Within DFT (r2SCAN), IrHfSi in No. 62 is found to have an average volume per atom of 15.7 A^3/atom.
Sn3Ir2 in No. 194 was studied in DFT (r2SCAN), where its bulk modulus B equals 147 GPa.
YBiAl2O6 in Pmn21 was studied in DFT (r2SCAN), where its E_form equals -2.93 eV atom⁻¹.
When Si3N4 (Fd-3m) is measured, the bulk modulus is 300 GPa (cubic spinel, isentropic, Birch-Murnaghan fit to shock data, zero-pressure density assumed, shock Hugoniot measurement). γ-trisilicon tetranitride in No. 227 was studied in DFT (r2SCAN), where its bulk modulus B equals 322 GPa.
Within DFT (r2SCAN), AuPd3N(1 1 0) in No. 221 is found to have a workfunction of 4.73 eV.
Within r2SCAN+U, TaMnLaSrO6 in No. 4 is found to have an E_form of -3.27 eV atom⁻¹.
W8Ta3N16 in No. 164 (no spin) was studied in DFT (r2SCAN), where its mass density equals 12.03 g/cm³, its cohesive energy equals 6.47 eV atom⁻¹ and its DOS at the Fermi level equals 0.43 per eV per atom.
Bi2TlNi in No. 62 was studied in DFT (r2SCAN), where its rigidity modulus equals 9 GPa and its Young's modulus equals 25 GPa.